| Formula | Space group | Method | Result |
|---|---|---|---|
| CsK2Sr2Cl7 | C2/m | r2SCAN+rVV10 | effective electron mass at 7° to the a direction 0.46 m₀; electron mass parallel to the b-axis 0.48 m₀; conduction-band effective mass at 7° from the normal to the (001) plane 0.50 m₀ |
| Na2InAsTe4 | P2/m | r2SCAN+rVV10 | effective electron mass at 8° to the a direction 0.19 m₀; electron mass parallel to the b-axis 0.29 m₀; conduction-band effective mass at 8° from the normal to the (001) plane 0.46 m₀ |
| monoclinic C₄H₄O₄ | P2₁/c | r2SCAN+rVV10 | electron eff. mass (13° off the (100) normal) 3.9 m₀; me* at 13° from c 5.5 m₀; electron mass parallel to the b-axis 11 m₀ |
| pyroxmangite (MnSiO₃) | - | r2SCAN+U | electron effective mass at 44° from the normal to the ac plane 0.44 m₀; effective electron mass at 19° to the a direction 0.46 m₀; me* at 40° from c 0.48 m₀ |
| orthorhombic Na₃I₂Cl | Immm | r2SCAN+rVV10 | electron mass parallel to the b-axis 0.31 m₀; electron effective mass me* along the c direction 0.32 m₀; electron effective mass along a 0.34 m₀ |
| triclinic CrTiO₄(SO₄) | P1 | DFT-r2SCAN | effective electron mass at 14° to the [011] direction 1.7 m₀; effective electron mass at 22° to the [110] direction 4.2 m₀; effective electron mass at 16° to the [101] direction 13 m₀ |
| orthorhombic CaMg₂WN₄ | Pmn2₁ | DFT-r2SCAN | electron effective mass along a 1.0 m₀; electron effective mass me* along the c direction 1.1 m₀; electron mass parallel to the b-axis 2.0 m₀ |
| triclinic CuZnW₂O₈ | P1 | DFT-r2SCAN | electron eff. mass (6° off the (100) normal) 7.4 m₀; effective electron mass at 7° to the [011̄] direction 32 m₀ |
| monoclinic AgNi(SO₄)₂ | C2/m | r2SCAN+U | electron mass parallel to the b-axis 1.2 m₀; electron effective mass m* parallel to the reciprocal axis a* 1.2 m₀; electron effective mass me* along the c direction 15 m₀ |
| CeGa3(BO3)4 | R32 | r2SCAN+U | electron mass m* in the basal (ab) plane 46 m₀ |
| tetragonal Ga₂TeS₂ | I4₁md | r2SCAN+rVV10 | electron mass m* in the basal (ab) plane 0.42 m₀; electron effective mass me* along the c direction 0.44 m₀ |
| tetragonal Cs₂AgPdCl₅ | P4/mmm | r2SCAN+rVV10 | electron mass m* in the basal (ab) plane 0.49 m₀; electron effective mass me* along the c direction 0.53 m₀ |